crystal, space group, theory, result
Pd8ZnP2, C2/m, r2SCAN, electron occupation of the 4d subshell per palladium atom 9.3; centre of gravity of the occupied Pd 4d states with respect to the Fermi energy -3.09 eV; electron occupation of the 3d subshell per zinc atom 10; centre of gravity of the occupied Zn 3d states with respect to the Fermi energy -7.03 eV; electron occupation of the 3p subshell per phosphorus atom 3.4; centre of gravity of the occupied P 3p states with respect to the Fermi energy -5.56 eV
Br₄CuLiTl, #2, r2SCAN+U+rVV10, electron occupation of the 6s subshell per thallium atom 2.0; centre of gravity of the occupied Tl 6s states with respect to the top of the valence band -3.39 eV; electron occupation of the 6p subshell per thallium atom 0.8; electron occupation of the 3d subshell per copper atom 9.5; centre of gravity of the occupied Cu 3d states with respect to the top of the valence band -3.35 eV; electron occupation of the 4p subshell per bromine atom 5.5
C₃V₄, #166, r2SCAN, electron occupation of the 3d subshell per vanadium atom 3.8; centre of gravity of the occupied V 3d states with respect to the Fermi energy -2.88 eV; electron occupation of the 2p subshell per carbon atom 3.3; centre of gravity of the occupied C 2p states with respect to the Fermi energy -4.47 eV
NaCr(CO3)2, R-3, r2SCAN+U, electron occupation of the 3d subshell per chromium atom 4.1; centre of gravity of the occupied Cr 3d states with respect to the top of the valence band -2.01 eV; electron occupation of the 2p subshell per carbon atom 1.4; centre of gravity of the occupied C 2p states with respect to the top of the valence band -6.50 eV; electron occupation of the 2p subshell per oxygen atom 4.8; centre of gravity of the occupied O 2p states with respect to the top of the valence band -3.67 eV
Ag₂S₂SbSe, #36, r2SCAN+rVV10, electron occupation of the 4d subshell per silver atom 9.8; centre of gravity of the occupied Ag 4d states with respect to the Fermi energy -3.43 eV; electron occupation of the 5s subshell per antimony atom 1.7; centre of gravity of the occupied Sb 5s states with respect to the Fermi energy -9.76 eV; electron occupation of the 5p subshell per antimony atom 2.5; electron occupation of the 4p subshell per selenium atom 4.6
CN₂OY₄, #139, r2SCAN, electron occupation of the 4d subshell per yttrium atom 1.6; centre of gravity of the occupied Y 4d states with respect to the Fermi energy -2.61 eV; electron occupation of the 2p subshell per carbon atom 3.4; centre of gravity of the occupied C 2p states with respect to the Fermi energy -1.26 eV; electron occupation of the 2p subshell per oxygen atom 4.9; centre of gravity of the occupied O 2p states with respect to the Fermi energy -4.78 eV
CuMg₂Ni₂Sc₅, #127, r2SCAN, electron occupation of the 3d subshell per scandium atom 2.0; centre of gravity of the occupied Sc 3d states with respect to the Fermi energy -1.62 eV; electron occupation of the 3d subshell per nickel atom 8.9; centre of gravity of the occupied Ni 3d states with respect to the Fermi energy -2.31 eV; electron occupation of the 3d subshell per copper atom 9.7; centre of gravity of the occupied Cu 3d states with respect to the Fermi energy -3.40 eV
MoNi₂Pd₆, #12, r2SCAN, electron occupation of the 4d subshell per molybdenum atom 5.1; centre of gravity of the occupied Mo 4d states with respect to the Fermi energy -3.14 eV; electron occupation of the 3d subshell per nickel atom 8.8; centre of gravity of the occupied Ni 3d states with respect to the Fermi energy -1.69 eV; electron occupation of the 4d subshell per palladium atom 9.3; centre of gravity of the occupied Pd 4d states with respect to the Fermi energy -3.00 eV
NaMgAsTe3, P21/m, r2SCAN+rVV10, electron occupation of the 5p subshell per tellurium atom 4.7; centre of gravity of the occupied Te 5p states with respect to the top of the valence band -1.91 eV
Nd₂B₆O₁₀(OH)₄·H₂O, #15, r2SCAN+rVV10, electron occupation of the 5d subshell per neodymium atom 1.1; centre of gravity of the occupied Nd 5d states with respect to the top of the valence band -2.46 eV; electron occupation of the 1s subshell per hydrogen atom 0.4; centre of gravity of the occupied H 1s states with respect to the top of the valence band -6.27 eV; electron occupation of the 2p subshell per boron atom 1.1; centre of gravity of the occupied B 2p states with respect to the top of the valence band -5.04 eV
Fe₄NbZr₅, #123, r2SCAN, electron occupation of the 4d subshell per zirconium atom 3.2; centre of gravity of the occupied Zr 4d states with respect to the Fermi energy -1.98 eV; electron occupation of the 4d subshell per niobium atom 4.3; centre of gravity of the occupied Nb 4d states with respect to the Fermi energy -1.52 eV; electron occupation of the 3d subshell per iron atom 6.9; centre of gravity of the occupied Fe 3d states with respect to the Fermi energy -1.59 eV
Bi₂Hf₂IrRh, #6, r2SCAN, electron occupation of the 5d subshell per hafnium atom 2.9; centre of gravity of the occupied Hf 5d states with respect to the top of the valence band -2.40 eV; electron occupation of the 4d subshell per rhodium atom 8.4; centre of gravity of the occupied Rh 4d states with respect to the top of the valence band -2.82 eV; electron occupation of the 5d subshell per iridium atom 8.1; centre of gravity of the occupied Ir 5d states with respect to the top of the valence band -2.97 eV
B₂C₂Mg, #64, r2SCAN, electron occupation of the 2p subshell per boron atom 2.4; electron occupation of the 2p subshell per carbon atom 3.6; centre of gravity of the occupied C 2p states with respect to the top of the valence band -3.94 eV
Al₄F₃HO₉Si₂, #7, r2SCAN, electron occupation of the 3p subshell per aluminum atom 0.6; centre of gravity of the occupied Al 3p states with respect to the top of the valence band -4.53 eV; electron occupation of the 1s subshell per hydrogen atom 0.3; centre of gravity of the occupied H 1s states with respect to the top of the valence band -5.77 eV; electron occupation of the 3p subshell per silicon atom 0.9; centre of gravity of the occupied Si 3p states with respect to the top of the valence band -4.52 eV
Ga₄Ni₂RhY, #166, r2SCAN, electron occupation of the 4d subshell per yttrium atom 2.1; centre of gravity of the occupied Y 4d states with respect to the Fermi energy -2.20 eV; electron occupation of the 3d subshell per nickel atom 8.9; centre of gravity of the occupied Ni 3d states with respect to the Fermi energy -2.08 eV; electron occupation of the 4d subshell per rhodium atom 8.4; centre of gravity of the occupied Rh 4d states with respect to the Fermi energy -3.17 eV
Ag₂CuGaZn, #44, r2SCAN, electron occupation of the 4s subshell per gallium atom 1.4; centre of gravity of the occupied Ga 4s states with respect to the Fermi energy -6.51 eV; electron occupation of the 4p subshell per gallium atom 2.7; centre of gravity of the occupied Ga 4p states with respect to the Fermi energy -3.61 eV
LiRhSn₄, #140, r2SCAN, electron occupation of the 4d subshell per rhodium atom 8.4; centre of gravity of the occupied Rh 4d states with respect to the Fermi energy -2.97 eV; electron occupation of the 5s subshell per tin atom 1.5; centre of gravity of the occupied Sn 5s states with respect to the Fermi energy -7.29 eV; electron occupation of the 5p subshell per tin atom 2.6; centre of gravity of the occupied Sn 5p states with respect to the Fermi energy -3.47 eV
Sc6Co2Te, Immm, r2SCAN, electron occupation of the 5p subshell per tellurium atom 4.5; centre of gravity of the occupied Te 5p states with respect to the Fermi energy -5.08 eV
GaMgNiSc, #216, r2SCAN, electron occupation of the 3d subshell per scandium atom 2.1; centre of gravity of the occupied Sc 3d states with respect to the Fermi energy -1.89 eV; electron occupation of the 3d subshell per nickel atom 8.9; centre of gravity of the occupied Ni 3d states with respect to the Fermi energy -1.56 eV; electron occupation of the 4s subshell per gallium atom 1.4; centre of gravity of the occupied Ga 4s states with respect to the Fermi energy -6.78 eV
Pd₅Sb₂Sr, #71, r2SCAN, electron occupation of the 4d subshell per palladium atom 9.4; centre of gravity of the occupied Pd 4d states with respect to the Fermi energy -2.93 eV; electron occupation of the 5s subshell per antimony atom 1.6; centre of gravity of the occupied Sb 5s states with respect to the Fermi energy -10.15 eV; electron occupation of the 5p subshell per antimony atom 3.5; centre of gravity of the occupied Sb 5p states with respect to the Fermi energy -3.91 eV
CsCuRhF6, Imma, r2SCAN+U, electron occupation of the 2p subshell per fluorine atom 5.6; centre of gravity of the occupied F 2p states with respect to the top of the valence band -4.45 eV
GeSi₂Sr₂, #12, r2SCAN, electron occupation of the 4s subshell per germanium atom 1.5; centre of gravity of the occupied Ge 4s states with respect to the Fermi energy -8.84 eV; electron occupation of the 4p subshell per germanium atom 3.3; centre of gravity of the occupied Ge 4p states with respect to the Fermi energy -3.07 eV; electron occupation of the 3p subshell per silicon atom 3.3; centre of gravity of the occupied Si 3p states with respect to the Fermi energy -2.69 eV
RTP (O₅PRbTi), -, r2SCAN, electron occupation of the 4p subshell per rubidium atom 6.0; centre of gravity of the occupied Rb 4p states with respect to the top of the valence band -8.23 eV; electron occupation of the 3d subshell per titanium atom 1.9; centre of gravity of the occupied Ti 3d states with respect to the top of the valence band -2.91 eV; electron occupation of the 3p subshell per phosphorus atom 1.0; centre of gravity of the occupied P 3p states with respect to the top of the valence band -4.87 eV
PaF4, P-421c, r2SCAN, electron occupation of the 6d subshell per protactinium atom 1.1; centre of gravity of the occupied Pa 6d states with respect to the top of the valence band -7.80 eV; electron occupation of the 5f subshell per protactinium atom 1.6; centre of gravity of the occupied Pa 5f states with respect to the top of the valence band -2.62 eV; electron occupation of the 2p subshell per fluorine atom 5.4; centre of gravity of the occupied F 2p states with respect to the top of the valence band -6.64 eV